Computed values

| crystal | symmetry | system | method | remark | result |
|---|---|---|---|---|---|
| CH2CHOH adsorbed on Rh(111) | - | - | rev-vdW-DF2 | - | ZPE change on adsorption 0.01 eV; adsorbate net charge from Bader charge analysis -0.10 e; adsorbate-induced work function change, one adsorbate per 1.01 nm² -0.60 eV; ω_max of the adsorbate (harmonic) 3463 cm^-1 |
| elementary step cyclo[C(C(CH3)2)CHCHC(CH3)(O)CHCH]* -> cyclo[C(C(CH2)(CH3))CHCHC(CH3)(O)CHCH]* + H* on the Ru(10-11) surface | - | - | RPBE//rev-vdW-DF2 | - | activation energy from the adsorbed reactant 0.49 eV |
| a-Ga-Zn-O (cation ratio Ga:Zn = 2:1) | - | Ga atom (bonded to 5 O at 1.87 to 2.07 Å), pristine, quenched model 1 | r²SCAN with semicore states | such values missed their lab check; a learned potential made the glass | C_Q (e²qQ/h) of ⁷¹Ga -10.4 MHz |
| a-Ga-Zn-O (cation ratio Ga:Zn = 1:5) | - | Zn atom (with a share of the trapped electrons; neighbours O at 1.97, 1.97 and 2.17 Å; nearest metal Zn at 2.53 Å; 2.25 Å from the defect) at an O vacancy (charge 0; the missing O was bonded to 4 Zn; nearest metals Zn at 1.5 Å, Zn at 1.6 Å, Zn at 2.3 Å, Zn at 2.4 Å and Zn at 3.6 Å) | LAK ΔSCF on r²SCAN geometries | not checked against measurements; a learned potential made the glass | XPS chemical shift ΔE_b of the Zn 2p level relative to its mean in the defect-free film 0.14 eV |
| GaF3(01-12) at its fivefold site | - | ligand transfer F* + SiHCl(CH3)2 → Cl* + SiHF(CH3)2, which hands Cl to a top Ga atom (originally bonded to 5 F), 2.01 nm² surface cell | HSE06-D3(BJ)//r²SCAN+rVV10 | not checked against measurements; the ligand ends on another atom | E_rxn, isolated reactants to isolated products -0.61 eV; desorption energy (E_des) of the gas-phase product 0.63 eV |
| *H2O + *I → *HI + *OH on the mixed Al/Ni-terminated NiAl(110) surface | - | - | rev-vdW-DF2 | - | d_TS(O-H), breaking bond 1.56 Å; length of the forming H-I bond in the transition state 1.74 Å; magnitude of the imaginary frequency at the transition state in the rigid-slab approximation 141 cm^-1; net Bader charge on the adsorbate in the activated complex -0.85 e; ZPE correction to the forward barrier -0.15 eV |
| gas-phase dissociative electron attachment e⁻ + BH2Me → BHMe + H⁻ | - | - | r²SCAN-D4//ωB97X-D3(BJ) | not checked against measurements | thermochemical reaction threshold ΔE(0 K) 3.54 eV |
| gaseous TeO | - | name: tellurium monoxide | binary-encounter-Bethe (BEB) theory on Hartree-Fock orbitals with an ωB97M-V threshold | not checked against measurements | maximum total electron-impact ionization cross section 6.09 Å²; incident electron energy at maximum ionization cross section 67 eV |
| ZnGaInO4 | P2/m, #10 | In_i defect, Ga and Zn ordered in rows, charge +3, on the In site with 6 O at 2.17 to 2.23 Å, atom: In with 5 O at 2.03 to 2.20 Å and 1 Zn at 2.90 Å, part of the defect | HSE06 ΔSCF on r²SCAN geometries | such values missed their lab check, which had only other elements | In 3d core-level shift with respect to the site-averaged pristine bulk value 1.32 eV |
| bare Mo(110) | - | reaction [O]* + MoO2(acac)2 → acac* + [O]MoO2(acac) (MoO2(acac)2 = bis(acetylacetonato)dioxomolybdenum) at a full inhibitor layer of acetic acid (bound by AcOH → C2H3O* + O* + ½ H2; 3.9 per nm²), 1.54 nm² cell, gas at 10 Pa | transition-state theory on rev-vdW-DF2//r²SCAN+rVV10 | not checked against measurements; no saddle was found; the products lie above the transition state; with estimated vibrations | log10(r_net / s⁻¹) per site at 150 °C, competing reactions neglected -41.3; log10(r_net / s⁻¹) per site at 250 °C, competing reactions neglected -29.4; log10(r_net / s⁻¹) per site at 350 °C, competing reactions neglected -21.3 |
| TiZrPb2O6 | R3m, #160 | vanadium substitutional on Zr | DD-RSH-CAM | less sure for a partly filled d or f shell; a charge may not be stable; this method missed its lab check | transition level ε(-/2-) measured from the VBM 3.04 eV; transition level ε(-/2-) measured down from the CBM 1.34 eV |
| polar Pca2₁ ZrO2 containing Dy on 12.5% of cation sites together with compensating O-site vacancies on 3.12% of O sites | - | unstressed, disorder represented by a single Zr28Dy4O62 quasirandom cell | r²SCAN+rVV10 | not checked against measurements; a more distorted form of the stress-free polar phase is lower | VRH bulk modulus 207 GPa; G_H 90 GPa |